First-principles data

We ran r2SCAN on maricite-type AgMgVO4 and found that its shortest V–O bond length is 1.69 Å, its shortest Mg–O bond length is 2.03 Å and its shortest Ag–O bond length is 2.28 Å.
When AlGeS [R-3m] is calculated with r2SCAN+rVV10, the shortest Al–S bond length is 2.36 Å and the closest Ge–Ge contact distance is 2.37 Å.
When Ca2SeCl2 [R-3m] is calculated with r2SCAN+rVV10, the shortest Ca–Cl bond length is 2.75 Å and the shortest Ca–Se bond length is 2.95 Å.
We ran r2SCAN+U on Magnéli phase V8O15 and found that its shortest V–O bond length is 1.70 Å.
When Gd2SiO5 [C2/c] is calculated with r2SCAN, the shortest Si–O bond length is 1.62 Å and the shortest Gd–O bond length is 2.25 Å.
We ran r2SCAN+rVV10 on palladium monotelluride (PdTe) [R-3m] and found that its shortest Pd–Te bond length is 2.61 Å.
When Ba4CaS5 [R-3m] is calculated with r2SCAN+rVV10, the shortest Ca–S bond length is 2.96 Å and the shortest Ba–S bond length is 3.17 Å.
We ran r2SCAN+rVV10 on BiCmCl6 [C2] and found that its shortest Bi–Cl bond length is 2.72 Å and its dNN(Cm–Cl) is 2.72 Å.
When TlOBr [Pmmn] is calculated with r2SCAN+rVV10, the shortest Tl–O bond length is 2.21 Å and the shortest Tl–Br bond length is 2.74 Å.
We ran r2SCAN+rVV10 on HgSbAs [C2/m] and found that its closest As–As contact distance is 2.44 Å, its shortest Sb–As bond length is 2.68 Å and its shortest Hg–Sb bond length is 2.93 Å.
When neodymium tritelluride (NdTe3) [Cmcm] is calculated with r2SCAN+rVV10, the closest Te–Te contact distance is 3.09 Å and the shortest Nd–Te bond length is 3.23 Å.
We ran r2SCAN+U on BaNiO2 [Cmcm] and found that its shortest Ni–O bond length is 1.88 Å and its shortest Ba–O bond length is 2.70 Å.